Simulation summary

Within r²SCAN, Ti2Rh6B [Fm-3m] is found to have a density of states N(E) averaged over approximately EF ± 0.2 eV of 0.562 states/eV per atom.

A neutral Pd vacancy (site 4 of 5) in Mn3Pd12Sb [P4/mmm] (32-atom cell) was studied in r²SCAN, where its density of states N(E) averaged over approximately EF ± 0.4 eV equals 0.643 states/eV per atom, its spin polarisation in the vicinity of the Fermi level equals -7.95 %, its total spin magnetic moment of the cell equals 29.12 μ_B and its largest local magnetic moment (spin contribution) equals 4.332 μ_B.

Y3Ni2CuAl3 [P-62m] was studied in MACE-MPA-0 (machine-learned potential), where its Voigt–Reuss–Hill shear modulus equals 41.65 GPa, its aggregate Young's modulus Y (VRH) equals 107.1 GPa, its elastic constant C11 equals 131.4 GPa, its elastic constant C12 equals 51.28 GPa, its elastic constant C13 equals 69.08 GPa and its elastic constant C33 equals 108.6 GPa.

A neutral copper interstitial defect (Cu_{i}) in Pt2S2SeTe [Cm] (36-atom cell, from the pure elements) was studied in r2SCAN+rVV10, where its defect formation energy equals 1.23 eV.

Within DD-r2SCANH, a germanium-on-vanadium substitution (Ge_{V}) (site 1 of 2) in BaO6V2 [C222] (1 in 6) is found to have a calculated HOMO-LUMO energy gap ΔEHL of 3.322 eV, a total spin magnetic moment of the cell of 1 μ_B and a largest local magnetic moment (spin contribution) of 0.474 μ_B.

In the lab, undoped CdS (phase not stated) shows a band gap of 2.4 eV (direct, bulk). A selenium-on-sulfur substitution (Se_{S}) (site 1 of 2) in CdS [Pmmn] (1 in 12) was studied in HSE, where its calculated largest energy gap near the Fermi level equals 2.132 eV and its calculated HOMO-LUMO energy gap ΔEHL equals 2.132 eV.

HfSHBr [R3m] was studied in rev-vdW-DF2, where its lowest q = 0 optical phonon frequency ν_opt (minus sign if imaginary) equals 126.5 cm⁻¹.

scheelite-type BaO4W [I4_1/a] was studied in HSE06@PBE, where its calculated direct band gap equals 6.545 eV.

Co2Cu5 [C2/m] was studied in PBEsol+DMFT, where its largest lasting magnetic moment of any d shell in the paramagnetic regime equals 0.896 μ_B, its max. d-shell μ_inst equals 1.616 μ_B and its QP mass enhancement equals 2.346.

Within SevenNet-0 (machine-learned potential), a (11-20)-oriented surface of Pt3Si3Ti2Zr [P3m1] (8.4 Å film) is found to have a surface formation energy of 1.41 J m⁻².

Hf2Nb2TiC5 [R-3m] was studied in PET-OMAD-S (machine-learned potential), where its elastic constant C44 equals 192.9 GPa and its polycrystalline Poisson's ratio ν (Hill average) equals 0.229.

Within MACE-MPA-0 (machine-learned potential), Au4Ta [I4/m] is found to have a bulk modulus of 172 GPa.

A (010)-oriented surface of MgSe2TeZn2 [Cm] (6.2 Å film) was studied in GGA-PBEsol, where its surface formation energy equals 0.42 J m⁻².

La5P4S [I4/mmm] was studied in SevenNet-0 (machine-learned potential), where its average volume per atom equals 27.3 Å³/atom.

A neutral arsenic vacancy (V_{As}) (site 1 of 2) in As3K2 [Fmmm] (30-atom cell) was studied in LDA (remark: doubtful: the moment doesn't fit the electron count, so bands are partly filled on this k-mesh), where its total spin magnetic moment of the cell equals 0.778 μ_B and its largest local magnetic moment (spin contribution) equals 0.075 μ_B.

Within r²SCAN, a (100)-oriented surface of Ga5Ti2 [P4/mbm] (18.1 Å film) is found to have a surface formation energy of 1.65 J m⁻².